compound, space group, case, method, remark, result
amorphous form of Ga2O3, -, "Ga atom (bonded to 4 O; 3.80 Å from the defect) at an O vacancy holding two H (charge 0; as two H on metals; the missing O was bonded to 3 Ga; nearest metals Ga at 1.6 Å, Ga at 2.0 Å, Ga at 2.1 Å, Ga at 3.0 Å and Ga at 3.6 Å)", LAK on r2SCAN geometries, such values missed their lab check; a learned potential made the glass, ⁷¹Ga C_Q 14.2 MHz
bare monoclinic ZrO2(-111), -, "surface Zr atom (bonded to 6 O, and to N of the adsorbate; 1.4 Å below the adsorbate-free surface's top heavy atom; one of 2 alike) beside intact adsorbed N2H4, coverage 0.75 per nm²", PBEsol ΔSCF on r2SCAN+rVV10 geometries, "its lab check passed, but had no case like this; its calibration, in a metal, may not carry over; less sure for a transition metal in a compound", "Zr 3d5/2 core-level binding energy (CLBE, from the surface's pre-adsorption vacuum level, aligned to one measured peak) 186.43 eV"
α-aluminium oxide, "R-3c, #167", "La-on-Al substitution complexed with a native O interstitial (La(Al)–O(i)), charge +2, spin 1, about C1 symmetry, nucleus: Al with 5 O at 1.78 to 2.02 Å, 2.26 Å from the atom with the most spin", PBEsol on HSE06 geometries, the isotropic part lacks core polarization, isotropic component of the aluminum-27 hyperfine interaction -6.29 MHz; ²⁷Al anisotropic hyperfine constant b (A∥ = a + 2b) 0.33 MHz
ruthenium metal, "P6_3/mmc, #194", "titanium atoms randomly occupying ruthenium lattice sites, mean over directions with stationary atoms, 6.2 defects for every 100 sites of the host lattice", LDA + Kubo-Greenwood on PBEsol geometries, -, ρ_res 23.6 uOhm cm; concentration-normalised residual resistivity of the defects 3.8 μΩ cm per % of sites
ScAl7N8, Cm, "Nb on Sc's site, an ordered alloy", G0W0 from r2SCAN + r2SCAN relaxation energies, less sure for a partly filled d or f shell; the host's gap may be too narrow; not converged with the cell's size; not checked against measurements, (+1/+2) thermodynamic transition level above the valence band edge 3.29 eV
Pca2_1 Hf0.5Zr0.5O2(111) ferroelectric capacitor with Pt(111) electrodes under short-circuit boundary conditions, -, "film thickness 10 cation planes, chemically ordered alloy, face-centered cubic platinum strained in-plane to match the film, atomically sharp interfaces, single-domain state, P measured from cubic fluorite", r2SCAN+rVV10, not checked against measurements, "algebraically smaller principal strain of the electrode made commensurate with the film (compression negative) -3.1 %; electrode ε_1 (higher principal value, matched to film, tensile +) -0.5 %"
boron nitride, "F-43m, #216", "Be-on-B substitution complexed with the H interstitial (Be(B)–H(i)), lowest-energy configuration for each charge state", DD-r2SCAN, not checked against measurements, "relaxation volume ΔV_rel of the 0 charge state 5.1 Å³; lower bound over defect orientations of the formation energy change per unit tensile biaxial strain in the (001) plane, defect charge 0 -227 meV/%; (dE_f/dε_∥)_max over orientations, (001) biaxial strain, tension positive, q = 0 -161 meV/%; dE_f/dε for uniaxial stress ∥ [110] (ε > 0 in tension, q = 0, min. over orientations) -142 meV/%; dE_f/dε for uniaxial stress ∥ [110] (ε > 0 in tension, q = 0, max. over orientations) -64 meV/%"
BP (F-43m) with C on 3.12% of the B sites (1.3×10²¹ cm⁻³), -, "periodic array of neutral dopants, at the undoped r2SCAN lattice, no spin-orbit coupling", LAK on r2SCAN geometries, "the same calculation in HSE06 missed its lab check; the mass is rough, as the band is strongly mixed", m*_opt (electrons) 0.440 mₑ; bare plasma frequency ω_p 2.05 eV
HI adsorbed on Rh(111) precovered with 2.5 Me-amd per nm², -, "1.57 nm² cell, Me-amd: N,N'-dimethylacetamidinate", rev-vdW-DF2, -, minimum adsorbate–surface I–Rh distance 2.69 Å; internal I-H bond length of the adsorbate 1.75 Å
SiHCl3 adsorbed on the Br-precovered Si-terminated C54-TiSi2(111) surface (8.8 Br/nm²), -, supercell area of 1.36 nm², rev-vdW-DF2, the surface itself rearranges; the layer has a lower arrangement that the search missed; the search may have missed a lower arrangement of the layer; may include a further rebuilding of the surface; the layer is metastable, net Bader charge of the adsorbate -0.01 e; work-function difference between the surface with and without the adsorbate 0.12 eV; top harmonic vibrational frequency of the adsorbed species 2243 cm-1
tin substituting for gallium together with added fluorine near the amorphous HfO2/amorphous InGaZnO4 interface, -, "d_int = 1.1 Å (in a-InGaZnO4, from interface #1)", HSE06, one site in one model; a metastable level; the glass itself may hold the carrier; the passivant doesn't stay bonded at the defect; includes a wider rearrangement of the stack; involves a charge at which the stack's own anions bond to each other; this method missed its lab check, (+2/+1) charge transition level above the a-InGaZnO4 VBM 1.82 eV
single-layer CuSbP2S6 with the CuInP2S6 structure, -, "relaxed from a polar start, dipole up", LDA, not checked against measurements; another form is lower than the polar one, valence band edge E_v relative to the vacuum above the top surface -5.722 eV; conduction band minimum relative to the top vacuum level -4.044 eV